Simulation summary

crystal & symmetry & case & theory & remark & result \\
\hline
CNSi2 & #166 & - & DFT-LDA & - & electronic DOS in a window of about ±0.2 eV centered on the Fermi energy 0.154 states/eV per atom; mean magnitude of the group velocity on the Fermi surface 11.00 10⁵ m/s \\
C15 TaV2 & - & using the HfV2 cell parameters & DFT (PBE) & - & electronic DOS in a window of about ±0.2 eV centered on the Fermi energy 1.500 states/eV per atom \\
Ge7Si2Sn & #160 & biaxially strained by +0.75% in the (0001) plane & vdW-DF & doubtful & electronic DOS in a window of about ±0.2 eV centered on the Fermi energy 0.031 states/eV per atom \\
Fe-Co-Ni compound Fe2Co3Ni3 & #115 & - & DFT (PBE) & - & electronic DOS in a window of about ±0.2 eV centered on the Fermi energy 0.773 states/eV per atom; spin polarisation near the Fermi level -60.54 %; maximum atom-resolved spin moment 2.811 μ_B \\
hexagonal WC & P-6m2 & - & r2SCAN meta-GGA & - & electronic DOS in a window of about ±0.2 eV centered on the Fermi energy 0.130 states/eV per atom; unscreened plasma energy averaged over polarisation directions 3.063 eV; intraband plasma energy for polarisation parallel to the basal plane 3.067 eV; ħω_p,c 3.057 eV; direction-averaged ρλ 29.06 10⁻¹⁶ Ω m²; ρλ perpendicular to the c-axis 27.71 10⁻¹⁶ Ω m² \\
barium bismuth niobium oxide (Ba2BiNbO6) & #123 & - & RPBE & - & electronic DOS in a window of about ±0.2 eV centered on the Fermi energy 0.113 states/eV per atom \\
TiCoPtCu & Pmmm & on the lattice of TiCoPtAl & DFT (PBEsol) & doubtful & electronic DOS in a window of about ±0.2 eV centered on the Fermi energy 0.212 states/eV per atom \\
Ag-Cu-Au-In compound Ag4CuAuIn2 & #25 & - & DFT (PBEsol) & - & electronic DOS in a window of about ±0.2 eV centered on the Fermi energy 0.319 states/eV per atom \\
CsCl-type LaZn & - & - & AM05 & - & electronic DOS in a window of about ±0.2 eV centered on the Fermi energy 1.052 states/eV per atom; mean magnitude of the group velocity on the Fermi surface 3.896 10⁵ m/s \\
tantalum vanadium nitride (TaVN2) & #187 & +2.4% biaxial strain in (10-10), no Poisson relaxation & DFT (PBE) & doubtful & electronic DOS in a window of about ±0.2 eV centered on the Fermi energy 0.081 states/eV per atom; energy difference ΔE with respect to the unstrained lattice 27.66 meV/atom \\
TiVO4 & I-4m2 & -2.4% uniaxial strain along [001] & DFT (PBE) & doubtful: the average over energy may be far from the value at the Fermi level itself, and can even change the other way & electronic DOS in a window of about ±0.2 eV centered on the Fermi energy 0.538 states/eV per atom; spin polarisation near the Fermi level 93.40 % \\
Nb3Sn (niobium-tin) & #221 & applied [001]–[110] shear of +2.4% & DFT-LDA & - & electronic DOS in a window of about ±0.2 eV centered on the Fermi energy 0.993 states/eV per atom \\